First-principles data

vdW-DF2 predicts that Pb incorporated on the Al sublattice (Pb_Al) (site 1 of 3) in ordered In0.5Al1.5BP3 in P3m1 (sublattice concentration 1/9) has a calculated widest DOS gap near the Fermi level EF of 0.257 eV and a calculated gap between the highest occupied and lowest unoccupied levels of 0.000 eV.
r2SCANh predicts that Mg3BN3 in P63/mmc has a calculated widest DOS gap near the Fermi level EF of 2.510 eV and a calculated gap between the highest occupied and lowest unoccupied levels of 2.510 eV.
DFT (r2SCAN) predicts that Lu substituting for Ca (4-fold site) in Ca2LaTaO6 in Pc (1 in 8) has a calculated widest DOS gap near the Fermi level EF of 4.586 eV and a calculated gap between the highest occupied and lowest unoccupied levels of 0.000 eV.
hybrid DFT (HSE06) predicts that V substituting for Zn in rock-salt ZnO in Fm-3m (6.25% V) (remark: doubtful: the cell may not be fully relaxed) has a calculated widest DOS gap near the Fermi level EF of 2.160 eV and a calculated gap between the highest occupied and lowest unoccupied levels of 0.597 eV. In experiments on undoped ZnO (phase not stated), the band gap is 3.37 eV (bulk literature value).
hybrid DFT (HSE06) predicts that Cl incorporated on the S sublattice (Cl_S) (site 1 of 8) in Zn2CdBeS4 in Cm (sublattice concentration 1/16) (remark: doubtful) has a calculated widest DOS gap near the Fermi level EF of 1.595 eV, a net spin magnetic moment per cell of 0.500 Bohr magnetons and a largest local spin magnetic moment μ_spin of 0.067 Bohr magnetons.
hybrid DFT (HSE06) gives Mg2GeO4 in Fd-3m a calculated widest DOS gap near the Fermi level EF of 5.226 eV and a calculated gap between the highest occupied and lowest unoccupied levels of 5.226 eV. When Mg2GeO4 (spinel, Fd-3m) is measured, the optical gap is 5.1 eV (film, spectroscopic ellipsometry).
hybrid DFT (HSE06) predicts that CaHfN2 in R-3m has a calculated widest DOS gap near the Fermi level EF of 1.455 eV and a calculated gap between the highest occupied and lowest unoccupied levels of 1.455 eV.
HISS predicts that pyrite-type PbO2 in Pa-3 has a calculated widest DOS gap near the Fermi level EF of 0.847 eV and a calculated gap between the highest occupied and lowest unoccupied levels of 0.847 eV. Measurements on PbO2 (β, P42/mnm) find an optical gap of 1.7 eV.
v2-sregTM gives KBiO2 in C2/c a calculated widest DOS gap near the Fermi level EF of 1.884 eV and a calculated gap between the highest occupied and lowest unoccupied levels of 1.884 eV.
hybrid DFT (HSE06) predicts that Si incorporated on the P sublattice (Si_P) in ordered AlP0.4Sb0.6 in I-4m2 (sublattice concentration 1/10) has a calculated widest DOS gap near the Fermi level EF of 1.288 eV and a calculated gap between the highest occupied and lowest unoccupied levels of 0.000 eV.
r2SCAN+rVV10 gives a sheet of Ag2HfCl6 a calculated widest DOS gap near the Fermi level EF of 2.992 eV and a calculated gap between the highest occupied and lowest unoccupied levels of 2.992 eV.
DFT (LDA) predicts that Pd substituting for Si in β-Sr2SiO4 in P21/c (1 in 4) (remark: doubtful) has a calculated widest DOS gap near the Fermi level EF of 1.300 eV.
DFT-PBEsol predicts that S substituting for Cl (2-fold site) in K2PuCl6 in C2/m (1 in 24) has a calculated widest DOS gap near the Fermi level EF of 0.205 eV and a calculated gap between the highest occupied and lowest unoccupied levels of 0.136 eV.
DD-PBE0 predicts that neutral antisite Ga on the Cu sublattice (Ga_Cu) in GaCuSi2O6 in R3 (40-atom simulation cell) (remark: doubtful) has a calculated widest DOS gap near the Fermi level EF of 2.148 eV.
r2SCAN+rVV10 predicts that In incorporated on the Sn sublattice (In_Sn) in Sn2CrBaF8 in P-1 (sublattice concentration 1/6) has a calculated widest DOS gap near the Fermi level EF of 1.141 eV and a calculated gap between the highest occupied and lowest unoccupied levels of 0.754 eV.
evGW0@r2SCAN gives ordered AlTa0.5Nb0.5O4 in Cm a calculated widest DOS gap near the Fermi level EF of 6.349 eV and a calculated gap between the highest occupied and lowest unoccupied levels of 6.349 eV.